Calculated properties

La$_{3}$Zn$_{2}$Al$_{9}$ (space group Immm) was studied in r2SCAN, where its interband ε2 (0.5 eV) equals 88, its interband ε2 (0.75 eV) equals 53, its interband ε2 (1 eV) equals 47, its interband ε2 (1.25 eV) equals 41, its interband ε2 (1.5 eV) equals 33 and its interband ε2 (2 eV) equals 28.

Sc$_{4}$PdZn$_{2}$Ga (space group R-3m) was studied in r2SCAN, where its interband ε2 (3 eV) equals 13 and its interband ε2 (5 eV) equals 9.8.

MgPt2Ga (space group I4/mmm) was studied in r2SCAN, where its interband ε2 (3 eV) equals 13 and its interband ε2 (5 eV) equals 7.8.

Pd5GaAs (space group P4/mmm) was studied in r2SCAN, where its interband ε2 (0.5 eV) equals 14, its interband ε2 (0.75 eV) equals 30, its interband ε2 (1 eV) equals 54, its interband ε2 (1.25 eV) equals 60, its interband ε2 (1.5 eV) equals 40 and its interband ε2 (2 eV) equals 32.

La$_{2}$Pd$_{4}$ZnAs$_{3}$ (space group P-4m2) was studied in r2SCAN, where its interband ε2 (3 eV) equals 10 and its interband ε2 (5 eV) equals 7.3.

Ta$_{6}$CrRu (space group I4/mmm) was studied in r2SCAN, where its interband ε2 (3 eV) equals 19 and its interband ε2 (5 eV) equals 14.

SrMg$_{9}$Pd$_{3}$ (space group C2/m) was studied in r2SCAN, where its interband ε2 (3 eV) equals 5.6 and its interband ε2 (5 eV) equals 2.6.

Within r2SCAN, CaZn$_{11}$Si (space group C2/m) is found to have an interband ε2 (3 eV) of 14 and an interband ε2 (5 eV) of 3.4.